substitutional Ti at the Mo site in a freestanding 2H-MoS2 monolayer under a compressive biaxial strain of 2% | HSE06 | q at E_F = E_VBM + E_g/2: -1 e | highest thermodynamically stable charge state: 0.00 e | lowest thermodynamically stable charge state: -2 e
Pb_Ga in free-standing monolayer GaS | HSE06 | q at E_F = E_VBM + E_g/2: 1 e | highest thermodynamically stable charge state: 1 e | lowest thermodynamically stable charge state: -1 e
substitutional Mo at the W site in a freestanding 2H-WS2 monolayer under a compressive biaxial strain of 2% | r2SCAN+rVV10 | q at E_F = E_VBM + E_g/2: 0.00 e
free-standing InSe monolayer with an Ag adatom | r2SCAN+rVV10 | q at E_F = E_VBM + E_g/2: 1 e